DFT results

[r²SCAN] Ca4DyO(BO3)3 (Cm) (remark: signs depend on the cell's orientation): piezoelectric strain coefficient (d31) = 2.5 pC/N, piezoelectric strain coefficient (d32) = 3.3 pC/N, piezoelectric strain coefficient (d33) = -3.6 pC/N, piezoelectric strain coefficient (d35) = -2.2 pC/N
[r²SCAN + SOC] Sr5Te4Se (I4/mmm), holes: highest power factor over relaxation time (300 K) = 4.2 ×10¹⁰ W/(m K² s), highest power factor over relaxation time (600 K) = 10 ×10¹⁰ W/(m K² s), highest power factor over relaxation time (900 K) = 18 ×10¹⁰ W/(m K² s)
[r²SCAN+rVV10] YAg3Te3 (R-3): rms displacement at 298 K (Ag, c) = 0.154 Å, rms displacement at 298 K (Ag, perpendicular to c) = 0.178 Å, rms displacement at 298 K (Y, c) = 0.134 Å, rms displacement at 298 K (Y, perpendicular to c) = 0.122 Å, rms displacement at 298 K (Te, c) = 0.125 Å, rms displacement at 298 K (Te, perpendicular to c) = 0.123 Å
[r²SCAN] Y2O2(CN2) (yttrium oxycyanamide) (P-3m1): static dielectric constant = 11.0